Si(nPr)Cl3 adsorbed on Ru(0001), with a full layer of H in fcc hollows, associative (non-dissociative) adsorption at 0.99 nm⁻² by r2SCAN+rVV10 → total Bader charge summed over the adsorbate atoms, net of nuclear charge -0.03 e, Φ(with adsorbate) − Φ(without adsorbate) 0.06 eV